Simulation summary

Q: What does a test of r²SCAN+rVV10's magnetic order (no splitting calculated) give for Rb<sub>2</sub>TcNCl<sub>5</sub> in Pnma?
A: The mean altermagnetic spin-splitting energy calculated with the HSE06 hybrid functional is 0.000 eV.

Task: estimate the r²SCAN+U result for Ag<sub>2</sub>CuMnO<sub>4</sub> in P2/m.
Answer: largest atom-resolved magnetic moment 2.69 Bohr magnetons, μ_0M_s 0.24 T and magnetic energy difference ΔE = E<sub>other</sub> − E<sub>FM</sub> (lowest-energy other order) -48 meV per magnetic atom

Task: estimate the DFT (r2SCAN) result for Rb3AgC4 in R-3m.
Answer: V/N 27.9 A^3/atom

Task: estimate the DFT (PBE) result for CsZnP in P63/mmc.
Answer: V/N 29.1 A^3/atom

Q: What does DFT (r2SCAN) give for YScPt<sub>2</sub> in P4/mmm?
A: The net magnetization is 0.00 μB per atom.

Task: estimate the DFT (r2SCAN) result for CoMn<sub>5</sub>N<sub>4</sub> in P4/mmm.
Answer: largest atom-resolved magnetic moment 3.39 Bohr magnetons, μ_0M_s 0.22 T, abs((N_↑ − N_↓)/(N_↑ + N_↓)) at E<sub>F</sub> 5 % and magnetic energy difference ΔE = E<sub>other</sub> − E<sub>FM</sub> (lowest-energy other order) -152 meV per magnetic atom

Q: What does r²SCAN+rVV10 give for Cs<sub>2</sub>ScIO<sub>6</sub> in Fm-3m?
A: The net magnetization is 0.00 μB per atom.

Q: What does DFT (r2SCAN) give for U<sub>2</sub>Ge in Pnma?
A: The enthalpy of formation is -0.33 eV per atom.

Task: estimate the r²SCAN+rVV10 result for SrPd<sub>2</sub>Zn<sub>2</sub> in I4/mmm.
Answer: D<sub>calc</sub> 7.31 g/cm³, energy relative to competing phases 56 meV per atom, E<sub>coh</sub> per atom 3.38 eV per atom and total density of states (TDOS) at E<sub>F</sub> 0.30 per eV per atom

Q: What does hybrid DFT (HSE06) give for Li<sub>2</sub>CdSn in F-43m?
A: The calculated energy gap is 0.00 eV.

Task: estimate the r²SCAN+U result for A-site-ordered perovskite TbCu₃Fe₄O₁₂.
Answer: enthalpy of formation -1.62 eV per atom

Q: What does DFT (r2SCAN) give for K2AgZnF6 in I4/m (bands: r2scan)?
A: The frontier d-band width is 0.55 eV, the t<sub>max</sub> (frontier d bands) is 0.046 eV, the electronic dimensionality from the connectivity of the dominant hopping integrals is 2 and the spread of the on-site energies of the frontier d orbitals is 0.00 eV.

Q: What does hybrid DFT (HSE06) give for PdIn2Se4 in C2/m?
A: The calculated direct band gap is 1.55 eV.

Task: estimate the DFT (PBE) result for NbOsSi in Pnma.
Answer: enthalpy of formation -0.57 eV per atom

Task: estimate the DFT (r2SCAN) result for GdMg<sub>5</sub>Rh<sub>4</sub> in P4/m.
Answer: D<sub>calc</sub> 6.79 g/cm³, energy relative to competing phases 19 meV per atom, E<sub>coh</sub> per atom 3.93 eV per atom and total density of states (TDOS) at E<sub>F</sub> 0.33 per eV per atom

Task: estimate the an independent-particle absorption spectrum (r²SCAN, shifted to HSE06's gap) result for Ba<sub>3</sub>TaVO<sub>8</sub> in P-3 (gap: HSE06, wavelength: 589, thickness: 500).
Answer: calculated absorption onset relative to the band gap 0.40 eV, 589 nm refractive index 2.05 and birefringence (λ = 589 nm) 0.015

Q: What does DFT (r2SCAN) give for KPt<sub>2</sub>Se<sub>3</sub> in R-3m?
A: The V/N is 25.8 A^3/atom.

Task: estimate the r²SCAN+U with independent particles and HSE06's gap, at 589 nm result for Sr<sub>3</sub>MnNb<sub>2</sub>O<sub>9</sub> in P321 (gap: HSE06, wavelength: 589, thickness: 500).
Answer: sub-direct-gap refractive index n(589 nm) 2.17 and optical birefringence at λ = 589 nm (provided ħω is below the direct bandgap) 0.032

Task: estimate the DFT (r2SCAN) result for Ba4CrO5 in Cmcm.
Answer: V/N 19.6 A^3/atom

Measurements on CsN3 (I4/mcm) find a density of 3.5 g/cm³ (approximate).
Q: What does r²SCAN+rVV10 give for CsN<sub>3</sub> in P4/mmm?
A: The D<sub>calc</sub> is 3.30 g/cm³, the energy relative to competing phases is 20 meV per atom and the E<sub>coh</sub> per atom is 4.02 eV per atom.

Q: What does DD-r²SCANH with spin-orbit coupling give for Rb<sub>2</sub>Pb<sub>2</sub>O<sub>3</sub> in P4<sub>2</sub>/nnm?
A: The calculated energy gap is 2.80 eV.

Task: estimate the hybrid DFT (HSE06) result for Cs<sub>6</sub>Fe<sub>4</sub>O<sub>9</sub> in P1.
Answer: HSE06 band gap 3.73 eV

Q: What does DFT (r2SCAN) give for LuB2C4 in Pmma?
A: The D<sub>calc</sub> is 5.99 g/cm³, the E<sub>coh</sub> per atom is 7.01 eV per atom and the total density of states (TDOS) at E<sub>F</sub> is 0.112 per eV per atom.

Task: estimate the r²SCAN+U result for FeGa<sub>2</sub>F<sub>9</sub> in P-3m1.
Answer: D<sub>calc</sub> 3.71 g/cm³ and energy relative to competing phases 28 meV per atom